First-principles data

[r2SCAN] Pd7B3 (P63mc): states at the Fermi level per eV per atom of its element (Pd 4d) = 0.27, states at the Fermi level per eV per atom of its element (B 2p) = 0.31
[r2SCAN] monoclinic Ta2S3 (P2_1/m): absorption of a small sphere in water (400 to 700 nm) = 12 μm²/μm³, absorption of a small sphere in water (700 to 1350 nm) = 7.2 μm²/μm³
[r²SCAN+rVV10] triclinic C12H18N4O (P-1): nearest neighbours (H–O) = 0.99 Å, nearest neighbours (C–H) = 1.08 Å, nearest neighbours (C–N) = 1.33 Å, nearest neighbours (N–N) = 1.36 Å
[r2SCAN] trigonal K3Y(BO3)2 (P-3m1): mean Bader charge (K) = 0.85 e, mean Bader charge (Y) = 2.28 e, mean Bader charge (B) = 2.40 e, mean Bader charge (O) = -1.60 e
[r2SCAN] monoclinic Hf2Nb4In3C3 (C2/c): mean Bader basin volume (Hf) = 13.8 Å³, mean Bader basin volume (Nb) = 14.7 Å³, mean Bader basin volume (In) = 24.1 Å³, mean Bader basin volume (C) = 12.2 Å³
[r²SCAN+rVV10] orthorhombic CrSCl (Pmmn): hole mass (along b) = 0.42 m_e, hole mass (along a) = 2.0 m_e, hole mass (along c) = 2.5 m_e
[r2SCAN] orthorhombic IrGaAl2 (Cmcm) (remark: metallic, and in good metals electrons carry most of the heat): electronic thermal conductivity by Wiedemann Franz at 300 K = 22 W/(m K), bulk over shear modulus = 3.55, longitudinal sound speed = 4.70 km/s, transverse sound speed = 2.13 km/s, mean sound speed = 2.40 km/s, Debye temperature = 283 K, minimum lattice thermal conductivity = 0.78 W/(m K)
[r2SCAN] orthorhombic Y3RhPt2GaSn2 (Amm2): interband ε2 (3 eV) = 17, interband ε2 (5 eV) = 8.6
[r²SCAN+U] Cu2Mn(PO4)2 (P1): distance to the next valence band of its spin = 0.30 eV
[r2SCAN] monoclinic Pt3Ga2Ge (P2_1/m): mean Bader basin volume (Pt) = 19.7 Å³, mean Bader basin volume (Ga) = 11.8 Å³, mean Bader basin volume (Ge) = 13.5 Å³
[HSE06] monoclinic PdS2O7 (P2_1/c): calculated least direct gap = 3.06 eV, calculated band gap with spin-orbit coupling = 2.99 eV
[r2SCAN] monoclinic BaZrSi2O7 (P2_1/c): electron density of states mass = 8.3 m_e, effective density of conduction states at 300 K = 6e+20 per cm³, distance to the next conduction band = 0.00 eV, hole mass = 6.7 m_e, hole density of states mass = 6.7 m_e, effective density of valence states at 300 K = 4.3e+20 per cm³
[r²SCAN+U] MgFe4P12O36 (P1): electrons per atom (filled shells, Fe 3d) = 5.8, band centre from the Fermi level (filled shells, Fe 3d) = -5.65 eV, electrons per atom (filled shells, P 3p) = 1.0, band centre from the Fermi level (filled shells, P 3p) = -7.55 eV, electrons per atom (filled shells, O 2p) = 4.8, band centre from the Fermi level (filled shells, O 2p) = -5.18 eV
[r2SCAN] hexagonal V4GeC2As (P-6m2): states at the Fermi level = 0.69 per eV per atom
[r2SCAN] monoclinic Ba2Fe2P2N (C2/m): magnetic moment = 0.00 μB per atom
[r2SCAN] orthorhombic Mo2Ni3Pt3 (Immm): mean Bader charge (Mo) = 0.72 e, mean Bader charge (Ni) = 0.18 e, mean Bader charge (Pt) = -0.66 e